Simulation summary

Task: estimate the DFT (r2SCAN) result for an orthorhombic Ti2Sn3(111) slab [Cmce, orthorhombic].
Answer: surface formation energy 1.05 J m-2

Q: What does DFT (r2SCAN) give for tetragonal AcVO4 [I4_1/a, tetragonal]?
A: The incompressibility is 125 GPa.

Q: What does r2SCAN+rVV10 give for rhombohedral Sb2Se3 [R-3m]?
A: The ρ_calc is 5.87 g cm⁻³ and the crystal binding energy relative to isolated atoms is 3.01 eV/atom.
Measurements on Sb2Se3 (Pnma) find a density of 5.81 g/cm³ (300 K) and a cohesive energy of 2.82 eV per atom (heats of formation).

Q: What does r2SCAN+U give for the (210) surface of warwickite-type MgFeO(BO3)?
A: The ionization energy is 6.27 eV.

Task: estimate the DFT (r2SCAN) result for rhombohedral LiCuF2 [R-3m, rhombohedral].
Answer: incompressibility 65 GPa

Q: What does DFT (r2SCAN) give for rhombohedral Mn3Ge2 [R-3m, rhombohedral]?
A: The maximum atomic magnetic moment μ_max is 3.21 Bohr magnetons, the saturation magnetisation μ_0M_s is 0.00 T, the magnitude of the spin polarization at the Fermi level is 0.00 % and the energy by which FM order is favored over the best competing order is -96 meV per magnetic atom.

Q: What does DFT (r2SCAN) give for the (121) surface of La4In [I4/m]?
A: The workfunction is 3.18 eV.

Task: estimate the DFT (r2SCAN) result for triclinic Zr3SnO8 [P1, triclinic].
Answer: ρ_calc 6.07 g cm⁻³, E_hull (compound itself excluded from the hull) 33 meV atom⁻¹ and crystal binding energy relative to isolated atoms 6.83 eV/atom